DFT results

Compound, System, Theory, new Ge-Si bond length in the product [Å], new H-Si bond length in the product [Å]
"stepped Si(001)-(2×1) with rebonded SB steps, H-terminated except at the reaction site", "reaction Ge2H6(g) → Ge2H5* + H* (dissociative adsorption) at the two atoms of the upper terrace's last dimer (bare Si and bare Si), 4.73 nm² cell", r²SCAN+rVV10, 2.39, 1.49